## orthorhombic CaGeTe2 (Pmn21, no. 31)
DFT-HSE06 results
calculated minimum direct energy gap: 1.40 eV
calculated band-gap energy (incl. SOC): 1.20 eV

## triclinic Ag3Cu8AuO6 (P-1, no. 2)
derived from AMSET without the carriers' screening of phonons (r2SCAN's bands fitted to HSE06's, with spin-orbit coupling), and from the phonons' Boltzmann equation (r2SCAN+U) results
figure of merit zT at 600 K and optimal electron doping, with κ_l scaled from its 300 K value: 0.55

## TaVO5 (P4/n), temperature: 300
Boltzmann equation in PET-MAD, on a structure that the potential relaxed and DFT didn't results
relative coherence contribution to the lattice thermal conductivity at 300 K (BTE, machine-learned potential): 5.84 %
fraction of the scattering of heat-carrying phonons arising from four-phonon (4ph) processes at 300 K in a Boltzmann transport calculation with a machine learning interatomic potential (MLIP): 11.0 %
Λ_50 at 300 K (phonon BTE, MLIP): 18.5 nm
lattice contribution to the a-axis thermal conductivity at 300 K (MLFF + BTE): 6.23 W/mK
κ_L along b at 300 K (BTE, MLIP): 6.23 W/mK
c-axis κ_lat at 300 K from Boltzmann transport with a machine-learned force field: 5.29 W/mK

## monoclinic Tl4SrPbTi2S8 (P2, no. 3)
r2SCAN+rVV10 results
bulk modulus K: 35 GPa

## monoclinic CsInSe2 (C2/c, no. 15)
r2SCAN+rVV10 results
heat of formation: -1.16 eV atom⁻¹

## alpha-V2O5 (Pmmn)
r2SCAN+D4 results
bulk modulus K: 74 GPa
lab value: bulk modulus 50 GPa

## rhombohedral ScZr4C4O (R3m, no. 160)
DFT-r2SCAN results
crystallographic density D_x: 6.13 g/cm³
energy relative to competing phases: 38 meV/atom
atomisation energy per atom: 7.44 eV atom⁻¹
density of states at the Fermi level: 0.12 per eV per atom

## tungstenite (tungsten disulfide) (P63/mmc, no. 194), temperature: 300
Boltzmann equation in PET-MAD, on a structure that the potential relaxed and DFT didn't results
average κ_L at 300 K (MLIP, BTE): 95.94 W/mK
orientation-averaged phonon thermal conductivity at 300 K excluding phonon-isotope scattering (BTE with MLIP force constants): 123.87 W/mK
mean relative phonon linewidth at 300 K (BTE, machine-learning potential): 0.22 %
relative coherence contribution to the lattice thermal conductivity at 300 K (BTE, machine-learned potential): 0.04 %
fraction of the scattering of heat-carrying phonons arising from four-phonon (4ph) processes at 300 K in a Boltzmann transport calculation with a machine learning interatomic potential (MLIP): 7.2 %
Λ_50 at 300 K (phonon BTE, MLIP): 263.3 nm
lab value: thermal conductivity 53 W/(m K) (bilayer)